compound  space group  case  theory  remark  result
Cu2Sb2S5  C2/m, #12  -  r2SCAN+D3(BJ)  -  a-axis lattice constant 16.74 Å; cell length b 3.808 Å; lattice constant c 6.140 Å; mass density 4.557 g cm⁻³; average nearest-neighbour interatomic distance 2.294 Å; lattice angle β of the conventional cell 98.63 degrees
Sr3IrC3P2N  Pm, #6  -  PBEsol  -  heat of formation -0.36 eV per atom
Sc2PdAu  P4/mmm  Hf substituting for Sc, 1 in 16  r2SCAN+SOC  -  DOS within ~0.4 eV of EF 0.688 states/eV per atom
CaAg2AlS4  I-42m, #121  neutral silver vacancy defect, 32-atom simulation cell, with respect to the elemental phases  LDA  doubtful: it includes the strain energy of another functional's geometry  formation energy 0.71 eV
Sr2Au6AgZn  C2/m, #12  neutral gold vacancy defect (site 2 of 2), 30-atom simulation cell, with respect to the elemental phases  HSE06  doubtful: it includes the strain energy of another functional's geometry  formation energy 0.87 eV
Sc2NiCu6  C2/m, #12  (100)-oriented surface, film thickness 10.9 Å  PBEsol  -  surface formation energy 1.97 J/m2
Ta3MoS7Se  R3m, #160  neutral interstitial molybdenum, 36-atom simulation cell, with respect to the elemental phases  MACE-MPA-0 (machine-learned potential)  doubtful: it includes the strain energy of another functional's geometry  formation energy 0.70 eV
Ti2VSi2Ge  Cmmm  (010) surface, 12.8 Å film  r2SCAN+SOC  -  work function φ 3.82 eV
Nb2VMo  Fm-3m, #225  (110)-oriented surface, film thickness 11.2 Å  SevenNet-0 (machine-learned potential)  -  surface formation energy 2.52 J/m2
Ni3Te2Se4  C2/m, #12  (110)-oriented surface, film thickness 14.4 Å  MACE-MPA-0 (machine-learned potential)  -  surface formation energy 0.58 J/m2
LiTiSi2O6  C2/c  (001) surface, 9.9 Å film  PBEsol+U  -  net magnetic moment μ 0.00 μ_B/atom
FePtCu2  P4mm, #99  neutral platinum vacancy defect, 32-atom simulation cell  r2SCAN  -  DOS within ~0.4 eV of EF 0.568 states/eV per atom; spin polarisation in the vicinity of the Fermi level -45.88 %; total spin moment ms of the cell 26.81 μ_B; largest single-site spin moment (m_max) 3.208 μ_B
ordered Hf1.5Zr0.5Ni2GaBi  C2, #5  -  PET-OMat-S (machine-learned potential)  -  arithmetic mean of the Voigt and Reuss shear moduli 70.08 GPa; Young's modulus (Voigt–Reuss–Hill average) 176.5 GPa; Γ-point frequency of the computational cell's topmost phonon branch 243.7 cm⁻¹; VRH Poisson's ratio 0.259; polycrystalline longitudinal sound velocity 4.529 km s⁻¹; transverse wave speed cT in a polycrystalline solid 2.582 km s⁻¹
Sr3IrN3  P63/m, #176  (0001)-oriented surface, film thickness 10.5 Å  r2SCAN+D3(BJ)  -  surface formation energy 0.89 J/m2
Ni4AuIn  F-43m, #216  neutral nickel vacancy defect, 24-atom simulation cell, with respect to the elemental phases  PET-OMat-S (machine-learned potential)  -  formation energy 0.68 eV
Hf6Ir5Rh  P-1, #2  neutral iridium-on-hafnium antisite defect (site 1 of 3), 24-atom simulation cell, with respect to the elemental phases  r2SCAN  -  formation energy 3.05 eV
NbAu5  P2/m, #10  -  PBEsol  -  average volume per atom 17.1 A^3/atom
AlB2  P6/mmm, #191  (11-20)-oriented surface, film thickness 9.0 Å  PBEsol  -  work function φ 4.85 eV
U2Ir2Sn  P4/mbm  (100) surface, 3.8 Å film  PBEsol+SOC  -  DOS within ~0.2 eV of EF 2.116 states/eV per atom; largest single-site spin moment (m_max) 1.463 μ_B; magnitude of the largest atomic orbital magnetic moment 1.460 μ_B
LaAl3Ge2  P63/mmc, #194  zinc-for-aluminum substitution (7-fold site), on 1 of 18 sublattice sites  PBEsol  -  energy of substitution 0.00 eV
Bi2Si2O7  C2/m  -  M06-HF  -  calculated widest gap in the density of states around EF 9.957 eV; calculated HOMO-LUMO gap 9.957 eV
Ru5Ni2  R-3m, #166  -  vdW-DF2  -  DOS within ~0.2 eV of EF 1.310 states/eV per atom
ordered Cd0.5Zn0.5S0.75Se0.25  Fmm2, #42  arsenic-for-sulfur substitution (site 2 of 2), on 1 of 12 sublattice sites  HSE06  doubtful  calculated widest gap in the density of states around EF 0.863 eV
β-W-type Nb3In  -  silver-for-indium substitution, on 1 of 8 sublattice sites  r2SCAN  -  DOS within ~0.4 eV of EF 1.222 states/eV per atom
La3AgO6  P2/m  Se substituting for O (next to 4 La), 16.7% Se  PBEsol+D3(BJ)  -  calculated widest gap in the density of states around EF 1.966 eV; calculated HOMO-LUMO gap 0.000 eV
CaGeO3 wollastonite  -  bismuth-for-calcium substitution (site 3 of 3), on 1 of 6 sublattice sites  GAM  doubtful: it includes the strain energy of another functional's geometry  energy of substitution 5.81 eV
ordered As2S1.5Te1.5  -  two-dimensional (2D) nanosheet  PBEsol+D3(BJ)  doubtful  ionization potential 5.89 eV
Zr4AsN2S  P-6m2, #187  (11-20)-oriented surface, film thickness 5.1 Å  HSE06  -  DOS within ~0.2 eV of EF 0.242 states/eV per atom
Zr2Ni3CuGa2  P3m1, #156  -  HSE06  -  DOS within ~0.2 eV of EF 0.306 states/eV per atom
La4SiAs2Se  P2/m, #10  -  HSE06  doubtful: the average over energy may be far from the value at the Fermi level itself, and can even change the other way  DOS within ~0.4 eV of EF 0.173 states/eV per atom
Nb4SbSe8  F-43m  (001) surface, 5.3 Å film  PBEsol+DMFT  -  calculated band gap 0.00 eV
Pt2Al3  P-3m1, #164  (11-20)-oriented surface, film thickness 8.4 Å  r2SCAN  -  average nearest-neighbour interatomic distance 2.501 Å; slab thickness between the outermost nuclei 6.330 Å; shortest interatomic contact 2.474 Å